First-principles data

Task: estimate the LAK on r2SCAN geometries result for an O atom (bonded to 2 In, 1 Ga and 1 Zn; 3.16 Å from the defect) at an O vacancy holding two H (charge 0; as two H on metals; the missing O was bonded to 1 Ga and 3 Zn; nearest metals Zn at 1.7 Å, Zn at 1.9 Å, Zn at 2.5 Å, Ga at 3.1 Å and In at 3.4 Å) in amorphous form of InGaZnO₄ (remark: such values missed their lab check; a learned potential made the glass).
Answer: ¹⁷O quadrupolar coupling constant C_Q 2.67 MHz